Simulation summary

| compound | case | functional | remark | result |
|---|---|---|---|---|
| thermal (plasma-free) ALD of Rh on Rh(111), Rh(acac)(CO)2 + N2H4 chemistry | doses: 10 Pa for 2 s then 100 Pa for 10 s, with 5 s purges, acac: acetylacetonate | a mean-field microkinetic model on optB88-vdW//rev-vdW-DF2 (worse than guessing on published processes) | this model missed its lab check; the model has no sink for the precursor's carbon, so any that stays limits growth; unlimited, CVD-like growth from an endless supply of gas, with solid C favoured | net number of Rh atoms deposited per unit area per cycle at 200 °C 0.30 atoms/nm²; net number of Rh atoms deposited per unit area per cycle at 300 °C 26 atoms/nm²; net number of Rh atoms deposited per unit area per cycle at 400 °C 520 atoms/nm² |
| plasma-free, thermal ALD of MnP-type RhSi on its own Si-terminated (011) face (indexed with b < a < c), dosing [RhCl(PF3)2]2 before SiH3CH3 | doses: 10 Pa for 2 s then 100 Pa for 10 s, with 5 s purges | a mean-field microkinetic model on RPBE//rev-vdW-DF2 (worse than guessing on published processes) | this model missed its lab check; growth from the precursor alone may be false; some by-products' volatility is assumed; saturation is unsure, as dense layers rebuild the surface; self-limited growth; the amount may depend on the film's assumed reach | net number of Rh atoms deposited per unit area per cycle at 400 °C 16 atoms/nm²; net number of Si atoms deposited per unit area per cycle at 400 °C 22 atoms/nm² |